Pt₄I₅Br₃ (P1, triclinic) by WC (remark: doubtful: it includes the strain energy of another functional's geometry) => energy of mixing from PtI2 and PtBr2 in the P21/c structure 5.069 meV/atom
Pt4I3Br5 (P1) by LC-ωPBE (remark: doubtful: it includes the strain energy of another functional's geometry) => energy of mixing from PtI2 and PtBr2 in the P21/c structure 12.77 meV/atom